r2SCAN meta-GGA predicts that a Sn_Hf center in cubic HfN (Fm-3m, #225) has a net Bader charge of tin of 1.72 e, a local magnetic moment on Sn of 0 μB, a relaxation volume of 4.6 Å^3 and a shortest Sn-N interatomic distance of 2.27 angstrom.